Simulation summary

## neutral complex [Pb(C₆H₄O₂)(H₂O)₂] in water, seesaw, singlet, ligand bound by 2 phenolic O; ligand, in any protonation state: catecholate
B3LYP-D4/C-PCM with 12 explicit outer waters results
mean bond length from Pb to the ligand's phenolic O: 2.301 Å
mean lead–oxygen distance for inner-sphere water ligands: 2.655 Å
nHB donated to outer-shell waters: 4
number of H-bonds accepted by the solute from the outer waters: 5